Simulation summary

crystal & space group & system & method & remark & result \\
\hline
MgRh$_4$Al$_3$ & I4$_1$/amd, #141 & - & PET-MAD-S 1.6 (machine-learned potential) & - & Voigt–Reuss–Hill shear modulus 108.3 GPa; modulus of elasticity (Hill average) 267.3 GPa; highest Γ-point phonon frequency of the simulation cell 391.0 cm-1; energy relative to the P4/mmm ordering -0.706 meV/atom; Poisson's ratio from the Hill-averaged bulk and shear moduli 0.234; longitudinal acoustic velocity (polycrystalline average) 6.261 km/s \\
YTaS$_4$ & P2/m, #10 & - & HSE06+D3(BJ) & - & bulk modulus B$_0$ 44 GPa \\
CsKIn2O2 & Cm & - & r2SCAN & - & conduction-band effective mass 0.51 m0 \\
Nb6Cr2Sn & Imm2 & +1.5% biaxial strain in the (001) plane & PBEsol & - & optical reflectivity at a wavelength of 589 nm 60.99 %; refractive index at a wavelength of 589 nm 3.461; optical extinction coefficient at a wavelength of 589 nm 3.948; refractive index at a wavelength of 193 nm 1.031; optical extinction coefficient at a wavelength of 193 nm 2.629 \\
MnRu5Si4 & P4/mmm & - & PBEsol & not the ground state & density of states N(E) averaged over approximately E$_F$ ± 0.2 eV 0.366 states/eV per atom; Voigt–Reuss–Hill shear modulus 116.2 GPa; modulus of elasticity (Hill average) 304.1 GPa; C11 492.4 GPa; C12 155.6 GPa; C13 156.7 GPa \\
BaYCu$_2$Sn$_2$ & P$\bar{3}$m1, #164 & - & PET-MAD-S 1.6 (machine-learned potential) & without LO-TO splitting & highest optical phonon frequency at Γ 178 cm-1 \\
Rb$_2$NiCl$_5$ & I4mm, #107 & - & MACE-MPA-0 (machine-learned potential) & - & Voigt–Reuss–Hill shear modulus 7.28 GPa; modulus of elasticity (Hill average) 18.40 GPa; C11 22.92 GPa; C12 7.69 GPa; C13 9.07 GPa; C33 19.58 GPa \\
C13H10N4S5 & C2 & - & HSE06+D3(BJ) & - & calculated direct gap E$_g$,dir 1.235 eV \\
CsHgN$_3$O$_6$ & R3, #146 & - & r2SCAN & - & volume 15.5 A^3/atom \\
MnFeCo$_4$Ga$_2$ & R$\bar{3}$m, #166 & R$\bar{3}$m ordered phase, 50% dissimilar pairs & MACE-MPA-0 (machine-learned potential) & - & bulk modulus B$_0$ 177 GPa \\
Sr$_8$Te$_3$SeH$_8$ & C2/m, #12 & - & N12 & doubtful: it includes the strain energy of another functional's geometry & E$_f$ -0.85 eV atom⁻¹ \\
Ni$_7$Sn & P$\bar{6}$m2, #187 & - & PBEsol & - & density of states N(E) averaged over approximately E$_F$ ± 0.2 eV 1.577 states/eV per atom; spin polarisation in the vicinity of the Fermi level -59.74 %; highest spin moment of any atom 0.550 μB \\
ordered Hf$_{0.5}$Zr$_{0.5}$VSe$_4$ & P2/m, #10 & - & HSE06+D3(BJ) & - & magnetization M 0.17 μB per atom \\
Sr$_5$B$_3$O$_9$F & Cm, #8 & - & r2SCAN & - & average distance from the Sr site to its 6 nearest neighbors 2.534 Å \\
Ca2PbCl6 & P-31m & +0.75% biaxial strain in the (0001) plane & vdW-DF-cx & - & calculated direct gap E$_g$,dir 3.969 eV \\
V$_5$CuC$_2$ & Immm, #71 & - & HSE06 & - & volume 11.0 A^3/atom \\
MgScTa & I4mm, #107 & using the MgScZr cell parameters & MACE-MPA-0 (machine-learned potential) & - & bulk modulus B$_0$ 45 GPa \\
HfWB$_2$ & Amm2, #38 & - & RPA@r2SCAN & - & E$_f$ -0.67 eV atom⁻¹ \\
W$_2$NbS$_4$Te$_2$ & P3m1, #156 & - & LDA & - & density of states N(E) averaged over approximately E$_F$ ± 0.2 eV 0.408 states/eV per atom \\
Cs$_2$AuP & Cmcm, #63 & - & HSE06 & - & E$_f$ -0.48 eV atom⁻¹ \\
ordered Cd$_{0.75}$Mg$_{0.25}$S$_{0.75}$Te$_{0.25}$ & P3m1, #156 & at 4 GPa & WC & doubtful: the gap is so narrow that the bands may be crossed or inverted & calculated bandgap 0.14 eV \\
RuCu$_3$Al$_8$ & C222, #21 & biaxial ε$_∥$ = +1.2%, (010) plane & MACE-MPA-0 (machine-learned potential) & - & volume 15.4 A^3/atom \\
In$_3$Sb$_2$As & I$\bar{4}$m2, #119 & - & PBEsol & - & volume 32.4 A^3/atom \\
WCo4Pt & F-43m & - & PBEsol & - & lowest Γ-point phonon frequency excluding acoustic modes (imaginary reported as negative) 82.32 cm-1 \\